Calculated properties

monoclinic hafnium dioxide, nearest-neighbor Si<sub>Hf</sub>–Nb<sub>Hf</sub> pair, charge -1, spin 1, about C1 symmetry, nucleus: O with 2 Hf at 2.01 to 2.07 Å and 1 Nb at 2.15 Å, 2.15 Å from the atom with the most spin by r2SCAN on HSE06 geometries (remark: in a test radical the isotropic part was over 25% off the all-electron value) -> ¹⁷O A<sub>iso</sub> -1.65 MHz, anisotropic ¹⁷O hyperfine coupling constant b (A∥ = a + 2b) -1.84 MHz
polar orthorhombic (Pca21) Hf0.5Zr0.5O2 with La on 3.12% of the cation sites and H on 1.56% of the anion sites, stress-free, one quasi-random Zr16Hf15LaO63H cell, single domain, axis 1 the long one and 3 along the polarization as counted from fluorite by DFT-LDA (remark: not checked against measurements) -> elastic stiffness coefficient c44 (Voigt notation) 90 GPa, elastic stiffness coefficient c55 (Voigt notation) 93 GPa, elastic stiffness coefficient c66 (Voigt notation) 130 GPa
*CH<sub>3</sub>CCHC(CH<sub>2</sub>)O → *CH<sub>2</sub>CCHC(CH<sub>2</sub>)O + *H on NiAl(100) (Al-terminated) by optB88-vdW//rev-vdW-DF2 (remark: not checked against measurements) -> reaction energy for separately adsorbed reactants and products -0.37 eV
H-adsorbed GaN(10-10) (θ = 4.1 H/nm², initially adsorbate-free surface), reaction 1/2 H2(g) → H(surface), 0.99 nm² cell by HSE06//r2SCAN+rVV10 (remark: not checked against measurements) -> mean ΔE<sub>rxn</sub> from zero up to this coverage -1.01 eV, mean energy change of the reaction on going from 2.0 nm⁻² to this coverage -1.07 eV
exchange reaction BBr<sub>3</sub>(g) + GeH<sub>4</sub>(g) → BHBr<sub>2</sub>(g) + GeH<sub>3</sub>Br(g) by ωB97X-D3(BJ) -> ΔS<sub>rxn</sub> at 298 K and 1 bar 25.0 J/(mol K), zero-point vibrational energy contribution to the heat of reaction 6.1 kJ/mol
low quartz (silicon dioxide), nearest-neighbor Hf<sub>Si</sub>–As<sub>Si</sub> pair, charge 0, spin 1/2, about C1 symmetry, nucleus: O with 1 Si at 1.63 Å, 1 As at 1.86 Å and 1 Hf at 2.84 Å, 1.86 Å from the atom with the most spin by r2SCAN on HSE06 geometries (remark: this charge is never the stable one) -> ¹⁷O C<sub>Q</sub> -5.58 MHz, net unpaired spin inside the atomic Voronoi polyhedron 0.229 electrons
I adatom on Si-terminated PtSi(011) (b < a < c setting) with 4.4 PF<sub>3</sub> nm⁻² preadsorbed, 1.58 nm² cell by rev-vdW-DF2 (remark: the layer rearranges into a lower form than its reference; an adsorbed state may be short-lived; the search may have missed a lower arrangement of the layer) -> q<sub>ads</sub> (Bader) -0.37 e, change in work function due to adsorption -0.13 eV, maximum harmonic vibrational wavenumber of the adsorbate 129 cm-1
SiHCl<sub>3</sub>_ad on the Si termination of tetragonal WSi<sub>2</sub>(112) already bearing O adatoms at an areal density of 12.9 nm⁻², 1.24 nm² cell by RPBE//rev-vdW-DF2 (remark: the same calculation in rev-vdW-DF2 missed its lab check on clean surfaces; the surface itself rearranges; may include a further rebuilding of the surface) -> ΔE<sub>ads</sub> (negative for stable adsorption) 0.26 eV, adsorption energy penalty vs. the clean surface (positive = weaker binding) 0.04 eV
monoclinic ZrO2 (space group P21/c), Ag on Zr's site, net spin 1 μB at charge 0 and 0 μB at charge -1 by HSE06 hybrid DFT (remark: one charge is never the lowest (negative U); the same atoms are lower as another defect; the host also self-traps holes; from an extrapolated curve; such barriers missed their lab check, and real ones can be far lower) -> E<sub>b</sub>,p (classical, CC diagram, q = -1 before capture) 0.01 eV, Marcus barrier for hole capture in charge state -1 0.02 eV
diffusion of the interstitial O along the coherent interface of C54 TiSi2(001) with O-terminated α-quartz SiO2(0001), matched at 1:1 surface cells, rotated by 0.1°, SiO2 strained by -2.9% and -3.4%, with a the shortest axis and c the longest by r2SCAN meta-GGA (remark: this method missed its lab check; an idealized interface) -> migration barrier along [110] 1.76 eV, E<sub>a</sub> for in-plane migration perpendicular to [110] 1.76 eV, minimum migration barrier over directions, relative to the bulk value 1.30 eV, migration barrier in the easiest direction minus the bulk's, plus the segregation energy -1.60 eV
surface step SiHOC(CH<sub>3</sub>)(CHC(CH<sub>3</sub>)(O))* → SiOC(CH<sub>3</sub>)(CHC(CH<sub>3</sub>)(O))* + H* on the Ir(100) surface by harmonic transition-state theory on RPBE//rev-vdW-DF2 (remark: the barrier may be far too high, as the top wasn't joined to the reactant; no saddle, as the path falls straight to the products) -> log₁₀ of the forward rate constant k<sub>f</sub> (s⁻¹) at 200 °C 9.2, log₁₀ of the forward rate constant k<sub>f</sub> (s⁻¹) at 300 °C 10.1, log₁₀ of the forward rate constant k<sub>f</sub> (s⁻¹) at 400 °C 10.6, log10 of the reverse rate coefficient in s⁻¹ per surface site at 300 °C, for unit coverages of the reacting species 3.8
Si vacancy with added 2 H near the interface of nitrided SiO2 on 4H-SiC(11-20), 2.2 Å into the 4H-SiC from interface 1 by HISS (remark: one site in one model; one charge is only metastable; the passivant doesn't stay bonded at the defect; the defect moves or rebonds away from this site; includes a wider rearrangement of the stack; its rebonding leaves an atom further out short of a bond; its depth differs with its charge; the same calculation in HSE06 missed its lab check) -> thermodynamic transition level ε(+4/+2) relative to the 4H-SiC valence band maximum -0.08 eV, thermodynamic transition level ε(+3/+2) relative to the 4H-SiC valence band maximum -0.92 eV